DFT results

wurtzite ZnTe in P63mc, -3% biaxial strain in the (11-20) plane | r2SCAN | m_h* (harmonic average over directions): 0.314 m0 | strain energy: 15.80 meV atom⁻¹ | average in-plane normal stress (+ tensile, − compressive): -2.901 GPa; vs observed: unstrained ZnTe (phase not stated): hole mass 0.6 m_e (weighted average)
carbon diselenide in Pa3̄ | MS2 | m_h* (harmonic average over directions): 1.197 m0
LiAgB2S4 in I-4, +2.25% shear strain between [110] and [001] | r2SCAN (remark: doubtful) | m_h* (harmonic average over directions): 1.076 m0
C₁₀H₅Cl₂NO₂ in P1̄, under 2 GPa | rVV10 (remark: doubtful: two programs disagree under rVV10) | m_h* (harmonic average over directions): 4.242 m0